According to HSE06, Ho2Na3SbSe6 (C2/m, no. 12) (remark: 4f levels left out) has a theoretical Eg (direct) of 3.03 eV, a theoretical Eg^SOC of 2.75 eV and a theoretical smallest direct gap including spin–orbit coupling (SOC) of 2.89 eV.

According to r2SCAN, Zr3Ni8In (R3m) has a bare plasma frequency ωpl of 2.57 eV, a square root of the mean-square Fermi velocity of 2.25 ×10⁵ m/s, a ρλ of 17.8 ×10⁻¹⁶ Ω m², a plasma frequency along the direction where it is lowest of 2.52 eV, a largest principal plasma frequency of 2.59 eV and a resistivity × MFP along the best axis of 17.4 ×10⁻¹⁶ Ω m².

According to r2SCAN, BaPtZn2 (Cmcm, no. 63) has an incompressibility of 54 GPa.

According to r²SCAN+rVV10 shifted to the HSE06 gap, Cl5Cs3Pd (P4/mbm, no. 127) has a direct-transition absorption onset at α = 1 × 10⁴ cm⁻¹ of 3.51 eV, a theoretical absorption onset relative to the band gap of 0.04 eV, a direct-transition absorption onset at α = 10 × 10⁴ cm⁻¹ of 4.69 eV, an absorption coefficient at 589 nm from direct transitions of 0.00 per μm and a photovoltaic efficiency limit of a 0.5 μm film from direct optical transitions of 0.8 %.

According to r²SCAN shifted to the HSE06 gap, AcH8KZn2 (P-3, no. 147) has a real part of the refractive index at 589 nm with the electric field perpendicular to c of 1.98 and an index of refraction along c at a wavelength of 589 nm of 1.91.

According to r2SCAN, CoGa2Gd (Cmmm, no. 65) has a Co–Ga nearest-neighbor distance of 2.39 Å and a Gd–Ga nearest-neighbor distance of 3.09 Å.

According to r²SCAN+rVV10, BaMg2P2 (Fddd, no. 70) has an incompressibility of 54 GPa.

At the r2SCAN level, Cu3LiSe4Ti (P-43m, no. 215) shows a volume of 20.7 Å³/atom.